[PBEsol] VIrRh in No. 194: bulk elastic modulus = 301 GPa